First-principles data

Q: What does HSE06@PBE give for Li4SrSe2Br2 [P4/mmm] (+1.5% uniaxial strain along [110])?
A: The computed smallest direct gap is 3.652 eV.